Computed values

## bare p(2×2) buckled-dimer (100) surface of silicon modified by adding 5.1 HCl per square nanometer, recoil ejection of Cl from the surface, kick along the outward normal to the Cl atom, which has 1 Cl-Si bond to the surface and is outermost, 1.18 nm² cell at 0 K, one trajectory after a recoil of 5.14 eV
r2SCAN molecular dynamics results
upward displacement of the Cl atom at 10.11 fs: 0.51 Å
upward displacement of the Cl atom at 22.4 fs: 1.04 Å
upward displacement of the Cl atom at 35.6 fs: 1.50 Å
upward displacement of the Cl atom at 55.4 fs: 2.03 Å
upward displacement of the Cl atom at 79.6 fs: 2.52 Å